{"compound": "amorphous HfO2 with 6.7 F per nm²", "system": "F atom (bonded to W, and to Hf of the surface; one of 3 alike) of intact adsorbed WF6, coverage 0.84 per nm²", "method": "PBEsol ΔSCF on r²SCAN+rVV10 geometries", "remark": "not checked against measurements; one small patch, and a learned potential made the glass; the surface is metastable, as it has a lower form; a bond of the surface opens", "F 1s binding energy shift relative to F bonded to W in gas-phase WF6 [eV]": -2.46}